Computed values

Ni(001) on NbN(001) (rock salt structure); r2SCAN+rVV10; work of separation: 3.01 J/m²; work of adhesion (at most twice the metal's surface energy): 3.01 J/m²; contact angle: 88.0 degrees; spacing: 2.01 Å
Ta2Se (001)/ZnO (10-10) interface; r2SCAN+rVV10 (remark: this method failed a lab check: work of separation); work of separation: 0.562 J/m²
Sn (101)/Ru2B3 (10-11) interface, fit 4; r2SCAN+rVV10; work of separation: 2.49 J/m²; shortest distance across: 2.32 Å; contact potential: -0.643 eV
KLaTe2 (11-20)/Si (111) junction, fit 3; r2SCAN+rVV10 with HSE06 band edges; valence offset (film less substrate): -0.737 eV; conduction offset (film less substrate): 0.107 eV
vertical WSi2N4/MgPSe3 heterostructure of monolayers; HSE06 with r2SCAN's spin-orbit shift; calculated lower sheet's gap: 3.04 eV; calculated upper sheet's gap: 2.73 eV
rock-salt NbN (100) on top of PbCl2 (100); r2SCAN+rVV10 with HSE06 band edges (remark: this method failed a lab check: a barrier's change between two metals on one substrate); electron barrier: 1.27 eV; hole barrier: 2.98 eV
Pt3Te4 (0001) on top of LiAlGe (110); r2SCAN+rVV10 with HSE06 band edges (remark: this method failed a lab check: a barrier's change between two metals on one substrate); electron barrier: 0.281 eV; hole barrier: 0.0438 eV
monolayer arsenene on TaC(100); r2SCAN+rVV10 with HSE06 band edges (remark: this method failed a lab check: a barrier's change between two contacts, against spectra); electron barrier: 0.286 eV; hole barrier: 1.82 eV
K (110)/InSe (0001) (P-6m2) interface; r2SCAN+rVV10; shortest distance across: 3.13 Å; interface dipole: -2.18 eV
RbTbSe2 (0001)/ZrS2 (0001) interface; r2SCAN+rVV10; work of separation: 0.397 J/m²; shortest distance across: 3.23 Å; interface dipole: -3.54 eV
AuSn4 (010)/Ba2ZrO4 (001) interface; r2SCAN+rVV10 (remark: this method failed a lab check: work of separation); work of separation: 0.701 J/m²
ScAlO3 (100)/Ge (110) interface; r2SCAN+rVV10; work of separation: 0.846 J/m²; shortest distance across: 1.96 Å; interface dipole: -0.874 eV
trigonal La2O3 (0001)/PbSe (111) interface; r2SCAN+rVV10; work of separation: 0.254 J/m²; shortest distance across: 2.81 Å; interface dipole: -0.252 eV
ZnIn2SnO6 [R3]; r²SCAN; density: 7.02 g/cm³; energy above competing phases: 40 meV/atom; cohesive energy: 4.43 eV/atom
SrLaN4 [C2]; r²SCAN; magnetic moment: 0.00 μB/atom
Gd3BiO3 (100)/CuInSe2 (110) junction; r2SCAN+rVV10 with HSE06 band edges (remark: 4f levels left out); valence offset (film less substrate): 1.44 eV; conduction offset (film less substrate): 1.32 eV
BeSe (110)/InSe (0001) (P6_3/mmc) interface; r2SCAN+rVV10; work of separation: 0.222 J/m²; shortest distance across: 3.66 Å; interface dipole: -0.0297 eV
HfSe2 on GaS; r2SCAN+rVV10 with HSE06 band edges; electron barrier from the lower sheet into the upper: -1.22 eV
InP (100)/NdScO3 (101) junction, fit 2; r2SCAN+rVV10 with HSE06 band edges (remark: 4f levels left out); valence offset (film less substrate): 2.62 eV; conduction offset (film less substrate): -2.12 eV
SiTe [R3m]; HSE06 with spin-orbit coupling where it matters, over all directions; electron effective mass: 0.16 m_e
Fm-3m Ag(111) on P63/mmc Na3P(0001); r2SCAN+rVV10; shortest distance across: 2.65 Å; interface dipole: 2.71 eV
HfN (100)/cubic GeTe (100) interface; r2SCAN+rVV10 (remark: this method failed a lab check: work of separation); work of separation: 1.41 J/m²
rhombohedral MoS2 (0001)/B (10-11) junction; r2SCAN+rVV10 with HSE06 band edges; valence offset (film less substrate): -0.444 eV; conduction offset (film less substrate): -1.09 eV
NiGe (011)/Se (10-10) interface; r2SCAN+rVV10; shortest distance across: 2.30 Å; interface dipole: -0.221 eV